Calculated properties

Q: What does a mean-field microkinetic model on optB88-vdW//rev-vdW-DF2 (worse than guessing on published processes) give for thermally driven ALD of Rh on Rh(111) with rhodium 2,4-pentanedionate, Rh(C5H7O2)3, followed by HCOOH (doses: 10 Pa for 2 s then 100 Pa for 10 s, with 5 s purges, acac: acetylacetonate) (remark: this model missed its lab check; the model has no sink for the precursor's carbon, so any that stays limits growth; self-limited growth)?
A: The net Rh growth per cycle (400 °C) is 0.58 atoms/nm².